DFT results

The point defect Hg_Al (next to 6 Al, 2 Cu, 2 Ti and 2 W) in orthorhombic Ti2WCuAl8 (Amm2) (substituted fraction x = 1/24) was studied in DFT-LDA (remark: doubtful: it includes the strain energy of another functional's geometry), where its substitutional energy equals 0.12 eV.

Fe substituting for Rh (11-fold site) in ZrRh5Si (P4/mmm) (1 in 20) was studied in r2SCAN+rVV10 (remark: doubtful: it includes the strain energy of another functional's geometry), where its substitutional energy equals 0.65 eV.

Within SOGGA11, the point defect F_O (site 4 of 8) in monoclinic ordered Hf0.5Ti0.5NbO4 (Pm) (substituted fraction x = 1/16) (remark: doubtful: it includes the strain energy of another functional's geometry) is found to have a substitutional energy of 0.95 eV.

A vanadium substitutional on Co in hexagonal Co3Si (P6_3/mmc) (substituted fraction x = 1/18) was studied in mBEEF (remark: doubtful: it includes the strain energy of another functional's geometry), where its substitutional energy equals -0.58 eV.

Pt substituting for Au in AuGa (Pnma) (1 in 16) was studied in PET-OMat-S (machine-learned potential), where its substitutional energy equals -0.79 eV.

Within SCAN+rVV10, the point defect Te_Si in cadmium silicon phosphide chalcopyrite (substituted fraction x = 1/10) (remark: doubtful: it includes the strain energy of another functional's geometry) is found to have a substitutional energy of 3.37 eV.

Within DFT (PBEsol), the point defect Hf_Ca in tetragonal Ca6YSe8 (I4/mmm) (substituted fraction x = 1/12) is found to have a substitutional energy of -0.84 eV.

The point defect Pt_Rh in tetragonal Mg2NbRh4In (P4/mmm) (substituted fraction x = 1/16) was studied in DFT (PBEsol), where its substitutional energy equals -0.02 eV.

Within MACE-MPA-0 (machine-learned potential), Ni substituting for Zn (site 1 of 3) in Sr2Ag3Zn4Sn (C222) (1 in 12) is found to have a substitutional energy of 0.79 eV.

Within HSE06 hybrid DFT, the point defect Si_Rh in CsCl-type RhIn (Pm-3m) (substituted fraction x = 1/16) is found to have a substitutional energy of 3.36 eV.

The point defect O_N (next to 3 W and 3 Y) in orthorhombic YWN2 (Pnma) (substituted fraction x = 1/16) was studied in DFT (PBEsol), where its substitutional energy equals -1.57 eV.

Within r2SCAN meta-GGA, Ag substituting for Cu (next to 8 Cu) in Pd3Cu4 (R-3) (1 in 16) is found to have a substitutional energy of 0.07 eV.